Calculated properties

Q: What does PBEsol give for Hf2ZrTiO8 (Cmmm) (-1.2% biaxial strain in the (010) plane)?
A: The static dielectric constant is 46.

Q: What does PBE give for InAlO3 (R3m)?
A: The static dielectric constant is 11.